Computed values

Compound & Space group & System & Theory & Remark & Enthalpy of formation [eV per atom] \\
\hline
Ti3Ir2NiGa3 & P-62m, no. 189 & - & r²SCAN & - & -0.81 \\
FrRb4H5 & Immm, no. 71 & - & GGA-PBEsol & - & -0.17 \\
IrPt3Sb8 & R-3, no. 148 & - & N12 & - & -0.44 \\
Sc4Ir3RhPt4Zn4 & P-43m, no. 215 & - & r²SCAN & - & -0.87 \\
Zr2TaSe6 & C2/m, no. 12 & freestanding sheet, 1 monolayer & rVV10 & - & -0.99 \\
WRuNi2 & I-4m2, no. 119 & - & r2SCAN+rVV10 & - & -0.02 \\
CaNi4Ga6 & P-6m2 & - & optB88-vdW & doubtful: it includes the strain energy of another functional's geometry & -0.36 \\
CsO4Br & I41/amd, no. 141 & - & r²SCAN & - & -0.47 \\
SrBiCuS3 & Cmcm & - & r²SCAN & - & -1.06 \\
La4RuZn2 & C2/m & - & rev-vdW-DF2 & doubtful: it includes the strain energy of another functional's geometry & -0.26 \\
Y2S2Se & Immm, no. 71 & - & SevenNet-l3i5 (machine-learned potential) & - & -2.03 \\
TiSi3C4 & P3m1 & - & DFT-LDA & doubtful: it includes the strain energy of another functional's geometry & -0.20 \\